DFT results

trigonal SrAl2C2 (space group P-3m1), biaxially strained by +1% in the (0001) plane / LAK / calculated Eg^dir 1.867 eV
tetragonal LaLuCu2O2Te2 (space group P4mm) / B1WC / calculated Eg^dir 2.281 eV
trigonal SiSn (space group P3m1) / DFT-PBEsol / calculated Eg^dir 0.316 eV
chalcopyrite copper indium diselenide (space group I-42d), -0.8% uniaxial strain parallel to [110] / r²SCAN0 / calculated Eg^dir 1.595 eV; vs expt.: unstrained CuInSe2 (chalcopyrite, I-42d): band gap 1.01 eV (300 K)
triclinic Cs2Bi2O5 (space group P1), -1.5% uniaxial strain parallel to [100] / DFT-HSE06 / calculated Eg^dir 2.453 eV
rhombohedral GaAl2BP4 (space group R3m) / M05-2X / calculated Eg^dir 4.065 eV
rhombohedral gallium nitride (space group R3m) / DFT-HSE06 / calculated Eg^dir 3.120 eV; vs expt.: GaN (2H, P63mc): band gap 3.4 eV
rhombohedral InAl3P2As2 (space group R3m), biaxially strained by +1% in the (0001) plane / r²SCAN0 / calculated Eg^dir 3.436 eV / E_strained − E_unstrained 2.525 meV atom⁻¹ / avg. in-plane stress (+ = tension) 1.760 GPa
rhombohedral CoI3 (space group R-3), P = 1.5 GPa / DFT-HSE06 / calculated Eg^dir 1.685 eV
rhombohedral SrLa2ZrO6 (space group R-3) / mTASK / calculated Eg^dir 5.723 eV
LuGaAl2S6 (space group R3m) / DFT (LDA) / calculated Eg^dir 1.320 eV
LiCuHfBr6 (space group R3), +0.75% shear strain between [1-100] and [0001] / optB88-vdW / calculated Eg^dir 2.094 eV